Calculations on the (100) facet of O8PbSi2Zr in Pmma, No. 51 (against: GaN) with HSE06, with the vacuum from r2SCAN+rVV10 yield a HSE06 ionization potential of 9.03 eV and a HSE06 electron affinity of 6.06 eV.
With r2SCAN meta-GGA, we obtain for KIO3 in R3c a stabilisation energy of the self-trapped hole relative to the delocalised hole of 0.23 eV and an energy of the self-trapped hole level above the valence band maximum of 1.67 eV.
Calculations on K3SbSe4 in R3c with HSE06 hybrid DFT yield a calculated energy gap of 2.40 eV.
With r2SCAN meta-GGA, we obtain for Cs2O2Zn in I4/mmm, No. 139 a formation energy of -1.40 eV/atom.
With r2SCAN+rVV10, we obtain for the (0001) facet of kagome Bi5CsTi3 a surface energy per unit area of 0.28 J/m2.
With r2SCAN meta-GGA, we obtain for zinc monoxide an Eb (hydrogenic donor) of 36.51 meV, an orbit radius of a donor electron in the hydrogenic model of 21.6 Å and an ε_static (point-charge screening) of 9.1.
With r2SCAN meta-GGA, we obtain for Ba2Pd2Sr in R-3, No. 148 a ρ_calc of 5.57 g/cm3, a crystal binding energy relative to isolated atoms of 3.33 eV/atom and an electronic DOS g(EF) of 0.48 per eV per atom.
Calculations on 20 nm P-doped Si (5×10²⁰ cm⁻³) on Ga-doped Si (3×10¹⁸ cm⁻³) after annealing at 1250 °C for 0.05 s with VASP (r2SCAN) with the Fermi model yield an extent of dopant drive-in of 52.2 nm, an electrical sheet resistance of 126 Ω/sq, a profile abruptness at Xj of 5.20 nm/decade and an active doping level at the surface of 21.4 10¹⁹ cm⁻³.
With r2SCAN meta-GGA, we obtain for the (10-11) facet of HfPt3 in R-3m, No. 166 a surface energy per unit area of 2.18 J/m2.
Calculations on BaO9Si4 in P-6c2, No. 188 with r2SCAN (on a learned potential's structures, which DFT didn't relax again where its forces were small, with any size correction from that potential's own relaxations) yield a Cu interstitial migration barrier of 1.34 eV.
With r2SCAN meta-GGA, we obtain for Rh3Sb2Te6 in R-3, No. 148 a formation energy of -0.37 eV/atom.
With DFT (PBE), we obtain for LaSi2Tc4 in Cmmm, No. 65 an atomic volume of 17.3 A^3/atom.
With vdW-DF3-opt2, we obtain for BaCaN in P-3m1, No. 164 a magnetic moment of 0.00 μB per atom.
With r2SCAN+rVV10, we obtain for IInO6Zn in P321, No. 150 a ρ_calc of 6.42 g/cm3, an energy above the convex hull of competing phases of -85 meV per atom and a crystal binding energy relative to isolated atoms of 3.69 eV/atom.
Calculations on InAs with 47% GaAs, doped with 10^19.15 cm⁻³ Be, grown at 900 °C with anion share 0.58 with HSE (33% exact exchange) defect energies in mass action yield a log10 of the hole concentration in cm⁻³ of 19.15, a log10 of the compensating charge density in cm⁻³ of 15.37 and a supersaturation Δμ of -0.164 eV.
Calculations on Sb solute in Cu under −1.5 GPa at T = 380 °C with DFT (PBEsol) (remark: positive pressure is hydrostatic tension) yield a solute–vacancy pair binding energy (E_bind) of 0.483 eV and an attempt frequency Γ0 of 3.22 THz.